| formula | symmetry | functional | volume [Å³/atom] |
|---|---|---|---|
| NbSn2S2Se4 | C2/m | rev-vdW-DF2 | 24 |
| Ba₂AgB₂O₆ | C2/m, #12 | MACE-MPA-0 (machine-learned potential) | 15 |